Computed values

[RPBE+D4] diffusion of the Al self-interstitial along the coincidence interface of Al-terminated θ-CuAl2(001) with two sheets of graphene, matched at 3:20 surface cells, rotated by 15°, graphene strained by 3.5% and -0.4% (remark: the same calculation in r2SCAN missed its lab check; an idealized interface; its dispersion energy is unsure; the defect's lowest form includes an antisite, and might come apart): segregation energy from the same defect in bulk CuAl2 (negative if bound) = -0.73 eV